| crystal | symmetry | system | method | remark | out-of-plane strain ε⊥ for the (001) orientation [%] |
|---|---|---|---|---|---|
| rutile-type zirconium(IV) oxide | P42/mnm, #136 | +0.5% biaxial strain parallel to (001) | PBEsol | - | -0.321 |
| CuSn5O6 | P4mm, #99 | -2.4% biaxial strain parallel to (001) | rev-vdW-DF2 | - | 2.228 |
| Sr2HfTiO6 | P4/mmm, #123 | -0.8% biaxial strain parallel to (001) | PBEsol | - | 0.402 |
| matlockite-type SrFCl | - | +1.2% biaxial strain parallel to (001) | PBEsol | - | -1.282 |
| LaYAl2O6 | I-42m, #121 | -1% biaxial strain parallel to (001) | PBE | - | 0.760 |
| Zn5S4Te | I-4m2 | -1.5% biaxial strain in the (001) plane | LDA | - | 1.858 |
| Mg4CuSe5 | I4/mmm, #139 | -0.75% biaxial strain parallel to (001) | PBEsol | - | 0.468 |
| ThGe2 | I41/amd | -0.75% biaxial strain in the (001) plane | r2SCAN | - | 0.993 |
| MnS (manganous sulfide) | I-4m2, #119 | -2.25% biaxial strain parallel to (001) | PBE | - | 3.066 |
| InBP2 | P-4m2, #115 | +4.5% biaxial strain parallel to (001) | r2SCAN | - | -3.007 |
| VMoO5 (vanadyl molybdate) | P4/n, #85 | +2.4% biaxial strain parallel to (001) | rev-vdW-DF2 | - | -3.074 |
| Re3Mn3In2C2 | P-4m2, #115 | -4.5% biaxial strain parallel to (001) | PBEsol | not the ground state | 3.198 |
| ZrS (zirconium monosulfide) | P4/nmm, #129 | -0.75% biaxial strain parallel to (001) | LDA | - | 0.463 |
| SrPbTi2O6 | P4/mmm, #123 | -2% biaxial strain parallel to (001) | r2SCAN | - | 1.514 |
| MnGa2Se4 (manganese selenogallate) | I-42m, #121 | -0.8% biaxial strain parallel to (001) | PBE | - | 0.762 |
| AlHf2VO8 | I-4, #82 | +2.4% biaxial strain parallel to (001) | PBE | - | -1.922 |
| LaCuOSe | P4/nmm | -2% biaxial strain in the (001) plane | PBE | - | 2.267 |
| La2FeCoSi2 | P-4m2 | -0.75% biaxial strain in the (001) plane | PBEsol | - | 0.806 |
| W2Si3C5 | I-4m2, #119 | -2% biaxial strain parallel to (001) | r2SCAN | - | 1.805 |
| Pb3SnTe4 | P4/mmm, #123 | +1.2% biaxial strain parallel to (001) | PBE | - | -0.080 |
| Pb2Hg3S5 | I-4m2, #119 | -3% biaxial strain parallel to (001) | PBEsol | - | 4.234 |
| In3GaTe4 | I422, #97 | +3% biaxial strain parallel to (001) | PBE | - | -1.281 |
| gamma-Nb4N3 | I4/mmm, #139 | +3% biaxial strain parallel to (001) | PBEsol | - | -1.254 |
| Sc2TaNbO8 | I-4, #82 | -2% biaxial strain parallel to (001) | r2SCAN | - | 1.244 |